Calculations on Ba<sub>2</sub>Ge<sub>2</sub>Te<sub>5</sub> [Pna2<sub>1</sub>] with r2SCAN+rVV10 yield a valence-band separation E<sub>v1</sub> − E<sub>v2</sub> of 0.00 eV.
Calculations on C<sub>13</sub>H<sub>15</sub>N<sub>2</sub>O<sub>5</sub>PS [P-1] with r2SCAN+rVV10 yield a valence-band separation E<sub>v1</sub> − E<sub>v2</sub> of 0.00 eV.
With r2SCAN+rVV10, we obtain for BiAsO<sub>3</sub> [P2<sub>1</sub>/m] a valence-band separation E<sub>v1</sub> − E<sub>v2</sub> of 0.33 eV.
With r²SCAN, we obtain for beta-LaSc3(BO3)4 [R32] a valence-band separation E<sub>v1</sub> − E<sub>v2</sub> of 0.33 eV.
Calculations on β-strontium carbodiimide with r²SCAN yield a valence-band separation E<sub>v1</sub> − E<sub>v2</sub> of 0.00 eV.
Calculations on Rb<sub>2</sub>AuAs [Cmcm] with r2SCAN+rVV10 yield a valence-band separation E<sub>v1</sub> − E<sub>v2</sub> of 0.67 eV.
With r2SCAN+rVV10, we obtain for AgCd<sub>2</sub>GaSe<sub>4</sub> [Cm] a valence-band separation E<sub>v1</sub> − E<sub>v2</sub> of 0.27 eV.
Calculations on Fr<sub>2</sub>KNbTe<sub>4</sub> [I-42m] with r2SCAN+rVV10 yield a valence-band separation E<sub>v1</sub> − E<sub>v2</sub> of 0.00 eV.
Calculations on Cs<sub>2</sub>KInH<sub>6</sub> [Fm-3m] with r²SCAN yield a valence-band separation E<sub>v1</sub> − E<sub>v2</sub> of 0.00 eV.
Calculations on C<sub>7</sub>H<sub>9</sub>NO<sub>6</sub>S [P-1] with r2SCAN+rVV10 yield a valence-band separation E<sub>v1</sub> − E<sub>v2</sub> of 0.05 eV.
Calculations on YO(OH) [P21/m] with r²SCAN yield a valence-band separation E<sub>v1</sub> − E<sub>v2</sub> of 0.36 eV.
With r2SCAN+rVV10, we obtain for CsK<sub>4</sub>CuAs<sub>2</sub> [P6<sub>3</sub>/mmc] a valence-band separation E<sub>v1</sub> − E<sub>v2</sub> of 0.00 eV.
With r²SCAN, we obtain for RbPd<sub>2</sub>S<sub>3</sub> [R-3m] a valence-band separation E<sub>v1</sub> − E<sub>v2</sub> of 0.00 eV.
With r²SCAN, we obtain for TlMgF<sub>5</sub> [C2/c] a valence-band separation E<sub>v1</sub> − E<sub>v2</sub> of 0.00 eV.
With r²SCAN, we obtain for marcasite-type osmium diphosphide [Pnnm] a valence-band separation E<sub>v1</sub> − E<sub>v2</sub> of 0.00 eV.
Calculations on FrCaAsO<sub>4</sub> [P2<sub>1</sub>/m] with r²SCAN yield a valence-band separation E<sub>v1</sub> − E<sub>v2</sub> of 0.04 eV.
With r²SCAN, we obtain for Rb<sub>2</sub>Be<sub>3</sub>Se<sub>4</sub> [Ibam] a valence-band separation E<sub>v1</sub> − E<sub>v2</sub> of 0.00 eV.
With r²SCAN, we obtain for LiCuGeF6 [P-31c] a valence-band separation E<sub>v1</sub> − E<sub>v2</sub> of 0.00 eV.
With r²SCAN, we obtain for La4B6O15 [C2/c] a valence-band separation E<sub>v1</sub> − E<sub>v2</sub> of 0.00 eV.
With r2SCAN+rVV10, we obtain for C12H13N5O2S [P-1] a valence-band separation E<sub>v1</sub> − E<sub>v2</sub> of 0.00 eV.
Calculations on Ba2AgBi [Fm-3m] with r2SCAN+rVV10 yield a valence-band separation E<sub>v1</sub> − E<sub>v2</sub> of 1.31 eV.
With r²SCAN, we obtain for SrCa<sub>5</sub>S<sub>6</sub> [C2/m] a valence-band separation E<sub>v1</sub> − E<sub>v2</sub> of 0.00 eV.
Calculations on body-centered tetragonal niobium(IV) oxide [I4<sub>1</sub>/a] with r²SCAN yield a valence-band separation E<sub>v1</sub> − E<sub>v2</sub> of 0.00 eV.
Calculations on In2S3 [I41/amd] with r²SCAN yield a valence-band separation E<sub>v1</sub> − E<sub>v2</sub> of 0.00 eV.
Calculations on Ba<sub>3</sub>B<sub>6</sub>O<sub>11</sub>(OH)<sub>2</sub> [Pc] with r²SCAN yield a valence-band separation E<sub>v1</sub> − E<sub>v2</sub> of 0.00 eV.
With r²SCAN, we obtain for NdTaO<sub>4</sub> (neodymium orthotantalate) [P2<sub>1</sub>/c] a valence-band separation E<sub>v1</sub> − E<sub>v2</sub> of 0.00 eV.
With r²SCAN, we obtain for NaZnZr<sub>2</sub>F<sub>11</sub> [C2/m] a valence-band separation E<sub>v1</sub> − E<sub>v2</sub> of 0.13 eV.
With r2SCAN+rVV10, we obtain for MgZnTe2 [R3m] a valence-band separation E<sub>v1</sub> − E<sub>v2</sub> of 0.00 eV.
With r2SCAN+rVV10, we obtain for C<sub>17</sub>H<sub>17</sub>NO<sub>2</sub>S [P2<sub>1</sub>] a valence-band separation E<sub>v1</sub> − E<sub>v2</sub> of 0.00 eV.
With r²SCAN, we obtain for Na2BeCl4 [Pnma] a valence-band separation E<sub>v1</sub> − E<sub>v2</sub> of 0.00 eV.
Calculations on C<sub>7</sub>H<sub>12</sub>NO<sub>5</sub>P [P-1] with r2SCAN+rVV10 yield a valence-band separation E<sub>v1</sub> − E<sub>v2</sub> of 0.04 eV.
Calculations on K2HfBr6 [Fm-3m] with r2SCAN+rVV10 yield a valence-band separation E<sub>v1</sub> − E<sub>v2</sub> of 0.00 eV.